Computed values

At the PBEsol on r2SCAN geometries level, the extrinsic stacking fault on (111) in zinc selenide (F-43m, No. 216) shows a potential energy offset for electrons across the fault, cation-face side minus anion-face side of 0.008 eV. According to LDA on r2SCAN geometries, the I3 (T2) stacking fault on (0001) in aluminum nitride (P63mc, No. 186) has a potential energy offset for electrons across the fault, cation-face side minus anion-face side of -0.559 eV. According to PBEsol on r2SCAN geometries, the extrinsic stacking fault on (111) in BAs (F-43m) has a potential energy offset for electrons across the fault, cation-face side minus anion-face side of -0.057 eV. According to LDA on r2SCAN geometries, the inclusion of four hexagonally stacked layers on (111) in CdS (F-43m) (both faces together) has a potential energy offset for electrons across the fault, cation-face side minus anion-face side of 0.117 eV. According to HSE06 on r2SCAN geometries, the coherent twin boundary on (111) in GaSb (F-43m) (a rotation twin, under 2% compressive biaxial strain in the plane) has a potential energy offset for electrons across the fault, cation-face side minus anion-face side of -0.012 eV. At the HSE06 on r2SCAN geometries level, the I1 stacking fault on (0001) in GaN (P63mc) (under 2% compressive biaxial strain in the plane) shows a potential energy offset for electrons across the fault, cation-face side minus anion-face side of -0.072 eV. At the HSE06 on r2SCAN geometries level, the intrinsic stacking fault on (111) in boron phosphide (F-43m, No. 216) shows a potential energy offset for electrons across the fault, cation-face side minus anion-face side of -0.101 eV. According to LDA on r2SCAN geometries, the I1 stacking fault on (0001) in gallium phosphide (P63mc, No. 186) has a potential energy offset for electrons across the fault, cation-face side minus anion-face side of 0.007 eV. At the PBEsol on r2SCAN geometries level, the twin lamella three spacings thick on (111) in AlP (F-43m) (both faces together) shows a potential energy offset for electrons across the fault, cation-face side minus anion-face side of 0.064 eV. According to PBEsol on r2SCAN geometries, the intrinsic stacking fault on (111) in gallium arsenide (F-43m, No. 216) (3% compressive strain normal to the plane, including the work done against the constant normal stress) has a potential energy offset for electrons across the fault, cation-face side minus anion-face side of -0.002 eV. According to LDA on r2SCAN geometries, the intrinsic stacking fault on (111) in zinc sulfide (F-43m, No. 216) (2% biaxial compressive strain in the plane) has a potential energy offset for electrons across the fault, cation-face side minus anion-face side of -0.011 eV. At the HSE06 on r2SCAN geometries level, the intrinsic stacking fault on (111) in AlAs (F-43m) (under 2% tensile biaxial strain in the plane) shows a potential energy offset for electrons across the fault, cation-face side minus anion-face side of 0.069 eV. According to HSE06 on r2SCAN geometries, the I1 stacking fault on (0001) in silicon carbide (P63mc, No. 186) has a potential energy offset for electrons across the fault, cation-face side minus anion-face side of -0.127 eV. According to HSE06 on r2SCAN geometries, the intrinsic stacking fault on (111) in indium phosphide (F-43m, No. 216) (ε⊥ = +3% (tension positive), energies as enthalpies at the resulting constant normal stress) has a potential energy offset for electrons across the fault, cation-face side minus anion-face side of 0.030 eV. According to LDA on r2SCAN geometries, the intrinsic stacking fault on (111) in aluminum antimonide (F-43m, No. 216) (ε∥ = +2% (biaxial, in-plane, tension positive)) has a potential energy offset for electrons across the fault, cation-face side minus anion-face side of 0.015 eV. According to PBEsol on r2SCAN geometries, the intrinsic stacking fault on (111) in indium antimonide (F-43m, No. 216) (ε⊥ = +3% (tension positive), energies as enthalpies at the resulting constant normal stress) has a potential energy offset for electrons across the fault, cation-face side minus anion-face side of -0.008 eV. According to PBEsol on r2SCAN geometries, the I1 stacking fault on (0001) in indium nitride (P63mc, No. 186) (ε∥ = +2% (biaxial, in-plane, tension positive)) has a potential energy offset for electrons across the fault, cation-face side minus anion-face side of -0.118 eV.